Simulation summary

MoTiV₄ [F4̄3m, no. 216] / HSE06 / computed bandgap: 0.0 eV